Task: estimate the RPBE//rev-vdW-DF2 result for the reaction BH3* → BH2* + H* on Mo(110) precovered with 8.9 Cl per nm² (1.12 nm² cell) (remark: any barrier to entering the layer is left out).
Answer: apparent activation energy relative to the gas-phase reactant 0.00 eV

Q: What does optB88-vdW//rev-vdW-DF2 give for the reaction Ru(C6H6)(chd)* → Ru(cyclo[CH2CHCHCHCHCH])(C6H6)* + H* on Ru(0001) precovered with 7.5 O per nm² (1.59 nm² cell, chd: 1,3-cyclohexadiene) (remark: the same calculation in rev-vdW-DF2 missed its lab check on clean surfaces' barriers; any barrier to entering the layer is left out)?
A: The apparent activation energy relative to the gas-phase reactant is -0.25 eV.